First-principles data

Formula & Symmetry & Case & Theory & Result \\
\hline
ordered TiGe$_{0.5}$Si$_{1.5}$ & P2/c & (001) facet, 4.3 Å thick film & PBEsol & density of states within about 0.2 eV of the Fermi energy 0.788 states/eV per atom \\
TiSi$_{2}$ & - & (001) surface slab, approximately 7 Å thick, with V on the outermost Si sites & PBEsol & density of states within about 0.2 eV of the Fermi energy 1.235 states/eV per atom; spin polarization around the Fermi energy -12.50 %; largest on-site spin moment 1.067 μB \\